Computed values

CaIn₂Te₃I₂ in P3m1, no. 156 | r2SCAN+rVV10 | effective mass of electrons: 0.60 m₀
NbWB₂ in Amm2, no. 38 | r²SCAN | mass per unit volume: 11.44 g/cc | E_compound − E_competing phases: -12 meV atom⁻¹ | energy of cohesion: 7.31 eV per atom | density of states at the Fermi level: 0.37 per eV per atom
CaZn₄O₅ in I4̄, no. 82 | r2SCAN, averaged at 300 K | average hole effective mass: 2.708 m₀
strontium orthoborate in R3̄c, no. 167 | HSE | calculated direct band gap: 6.32 eV
lanthanum tantalum oxynitride in I2₁2₁2₁, no. 24 | r²SCAN | calculated bandgap: 1.25 eV [observed: LaTaON2 (phase not stated): optical gap = 2.0 eV (powder, diffuse reflectance onset)]
Li₂HgGeSe₄ in Pmn2₁, no. 31 | r²SCAN | mass per unit volume: 5.04 g/cc | E_compound − E_competing phases: -6 meV atom⁻¹ | energy of cohesion: 2.97 eV per atom [observed: density = 5.119 g/cm³ (orthorhombic, calculated from X-ray cell)]
NaScO2 in Cmme | r2SCAN+rVV10 | net spin moment: 0.00 μB per atom
Mg₂Ga₂Se₂S₃ in P3̄m1, no. 164 | r2SCAN+rVV10 | energy separation to the next band at the valence band maximum: 0.00 eV | smallest splitting between the lowest and next conduction bands near the conduction band minimum: 0.51 eV | closest approach in energy of the top valence band to the next lower band around the VBM: 0.00 eV | abs(E_c↑ − E_c↓): 0.00 eV | abs(E_v↑ − E_v↓): 0.00 eV | averaged effective mass of the heavier carrier type (electron or hole): 2.19 m₀